First-principles data

Crystal, Space group, Method, Result, experiment
AlPdBa, P213, DFT (PBEsol), ρ 5.60 g cm⁻³; DOS at the Fermi level 0.76 per eV per atom, -
E-phase NiTiSi, -, r2SCAN meta-GGA, ρ 5.75 g cm⁻³; energy above the convex hull of competing phases -81 meV atom⁻¹; cohesive energy of the solid 5.54 eV atom⁻¹; DOS at the Fermi level 0.12 per eV per atom, -
WScC2, P63/mmc, r2SCAN meta-GGA, ρ 9.48 g cm⁻³; cohesive energy of the solid 7.26 eV atom⁻¹; DOS at the Fermi level 0.74 per eV per atom, -
TiCu4S4, I-42m, r2SCAN+D4, ρ 4.68 g cm⁻³; energy above the convex hull of competing phases -41 meV atom⁻¹, -
Cu2Ca2Cl, P63/mmc, r2SCAN+rVV10, ρ 3.59 g cm⁻³; energy above the convex hull of competing phases 31 meV atom⁻¹; cohesive energy of the solid 3.67 eV atom⁻¹; DOS at the Fermi level 0.37 per eV per atom, -
SnIn3PSe3, P3m1, rev-vdW-DF2, ρ 5.17 g cm⁻³; energy above the convex hull of competing phases 47 meV atom⁻¹, -
Ti5AlC3H, R3m, r2SCAN+rVV10, ρ 4.37 g cm⁻³; cohesive energy of the solid 6.22 eV atom⁻¹; DOS at the Fermi level 0.458 per eV per atom, -
Zr4CON2, R-3m, r2SCAN meta-GGA, ρ 7.10 g cm⁻³; energy above the convex hull of competing phases 107 meV atom⁻¹; cohesive energy of the solid 7.23 eV atom⁻¹; DOS at the Fermi level 0.34 per eV per atom, -
La2MgSi2Te2, P3m1, r2SCAN meta-GGA, ρ 5.10 g cm⁻³; energy above the convex hull of competing phases 87 meV atom⁻¹; cohesive energy of the solid 4.43 eV atom⁻¹; DOS at the Fermi level 0.28 per eV per atom, -
GaCuGe2P4, Pmm2, HSE06 hybrid DFT, ρ 4.28 g cm⁻³, -
Ag2CdGeS4, Pmn21, r2SCAN meta-GGA, ρ 4.78 g cm⁻³; energy above the convex hull of competing phases -10 meV atom⁻¹; cohesive energy of the solid 3.26 eV atom⁻¹, "density 4.8334 g/cm³ (orthorhombic, Pmn2_1, X-ray density)"
CuHg4, Im-3m, r2SCAN meta-GGA, ρ 12.16 g cm⁻³; cohesive energy of the solid 1.10 eV atom⁻¹; DOS at the Fermi level 0.46 per eV per atom, -
IrSb, P63/mmc, r2SCAN+rVV10, ρ 13.47 g cm⁻³; cohesive energy of the solid 5.42 eV atom⁻¹; DOS at the Fermi level 0.439 per eV per atom, -
V2SrLi2O7, I4/mmm, r2SCAN meta-GGA, ρ 4.32 g cm⁻³; energy above the convex hull of competing phases 147 meV atom⁻¹; cohesive energy of the solid 5.47 eV atom⁻¹, -
AlTiN2, R-3m, r2SCAN meta-GGA, ρ 4.79 g cm⁻³; energy above the convex hull of competing phases 216 meV atom⁻¹; cohesive energy of the solid 6.03 eV atom⁻¹; DOS at the Fermi level 0.32 per eV per atom, -
Al2GaZr, I4/mmm, r2SCAN meta-GGA, ρ 5.19 g cm⁻³; energy above the convex hull of competing phases 3 meV atom⁻¹; cohesive energy of the solid 4.47 eV atom⁻¹; DOS at the Fermi level 0.23 per eV per atom, -